Compound, Space group, Functional, Reflectance (λ = 450 nm) [%], Reflectance (λ = 550 nm) [%], Reflectance (λ = 633 nm) [%], Reflectance (λ = 650 nm) [%]
MgNi2In, P4/mmm, DFT (r2SCAN), 36, 45, 50, 52
KAgSbSe3, P21/m, r²SCAN+rVV10, 34, 27, 22, 22
YCu₂Al, Fm3̄m, DFT (r2SCAN), 43, 45, 50, 51
Hf2Ir2Sn, P4/mbm, DFT (r2SCAN), 49, 49, 52, 54
Mg₄NiIrIn₂, P6̄m2, DFT (r2SCAN), 52, 55, 59, 61
Pd₄Au₃Zn₂, C2/m, DFT (r2SCAN), 52, 57, 61, 61
ZrCrAs₂, P3̄m1, DFT (r2SCAN), 44, 39, 43, 46
Pd₂AgZn₂, P4/mbm, DFT (r2SCAN), 56, 52, 63, 64
HoMgIn, P6̄2m, DFT (r2SCAN), 56, 60, 62, 62
MgHfSb, P4/nmm, DFT (r2SCAN), 49, 46, 45, 45
HfV4Mo, F-43m, DFT (r2SCAN), 60, 65, 65, 64
LaHfAs₂, R3̄m, DFT (r2SCAN), 38, 38, 33, 32
Ti₄IrIn, C2/m, DFT (r2SCAN), 51, 55, 58, 58
Ti₂NbGe, P4/mmm, DFT (r2SCAN), 55, 58, 58, 59
Mg₃Zn₇Ga₂, R3̄m, DFT (r2SCAN), 81, 79, 79, 79
Hf4IrGa3, Pmm2, DFT (r2SCAN), 47, 50, 55, 56